Calculations on a neutral vacant Bi site (site 1 of 3) in Ag1 Bi4 La2 Rh1 in P-4m2 (32-atom cell) with r2SCAN meta-GGA yield an electronic density of states near the Fermi level (within about 0.4 eV) of 0.602 states/eV per atom.

Calculations on a neutral vacant Cr site in Co1 Cr1 Mn1 Si1 in F-43m (32-atom cell) with r²SCAN+rVV10 (remark: doubtful: the run may have ended in a false, metastable or unconverged electronic or spin state) yield an electronic density of states near the Fermi level (within about 0.4 eV) of 0.451 states/eV per atom, a spin polarisation of the electronic states near the Fermi level of 54.84 %, a net magnetic moment of the simulation cell (spin only) of 58 Bohr magnetons and a largest on-site spin moment of 3.627 Bohr magnetons.

Calculations on a neutral Nb vacancy (site 1 of 5) in TaNb14Rh in P4/mmm (32-atom cell) with DFT (PBEsol) yield an electronic density of states near the Fermi level (within about 0.4 eV) of 1.141 states/eV per atom.

Calculations on a substitutional Si impurity at the Cr site in Cr1 Ir3 in Pm-3m (1 in 8) with HSE06 hybrid DFT yield an electronic density of states near the Fermi level (within about 0.4 eV) of 0.521 states/eV per atom, a spin polarisation of the electronic states near the Fermi level of 36.54 % and a largest on-site spin moment of 2.999 Bohr magnetons.

With HSE06 hybrid DFT, we obtain for a substitutional As impurity at the In site in rock-salt indium monotelluride (3.7% As) (remark: doubtful) an electronic density of states near the Fermi level (within about 0.4 eV) of 0.395 states/eV per atom.

With rev-vdW-DF2, we obtain for Zn substituting for Cu in Pd7Cu2 in P-31m (25% Zn) an electronic density of states near the Fermi level (within about 0.4 eV) of 1.223 states/eV per atom.

Calculations on a substitutional Zr impurity at the Ta site in Ge6 Nb2 Ta1 in C222 (1 in 4) with optPBE-vdW yield an electronic density of states near the Fermi level (within about 0.4 eV) of 0.341 states/eV per atom.

With DFT (PBEsol), we obtain for a substitutional Sb impurity at the Ge site (4-fold site) in Ge3 Ir4 Sc1 Sr2 in P-4m2 (1 in 12) an electronic density of states near the Fermi level (within about 0.4 eV) of 0.381 states/eV per atom.

With r²SCAN+D3(BJ), we obtain for Ru1 Si1 Ta1 in P21/m an electronic density of states near the Fermi level (within about 0.4 eV) of 0.577 states/eV per atom.

Calculations on a substitutional Ni impurity at the Au site in Au2 Zn3 in P-3m1 (1 in 18) with DFT-LDA yield an electronic density of states near the Fermi level (within about 0.4 eV) of 0.346 states/eV per atom.

With TM, we obtain for a substitutional Ca impurity at the Mg site in Mg2 Pt9 Y1 in P4/mmm (1 in 4) an electronic density of states near the Fermi level (within about 0.4 eV) of 0.761 states/eV per atom.

With r2SCAN meta-GGA, we obtain for a neutral vacant Nb site (site 3 of 4) in C3 Nb4 Ta2 in Cm (27-atom cell) an electronic density of states near the Fermi level (within about 0.4 eV) of 0.434 states/eV per atom.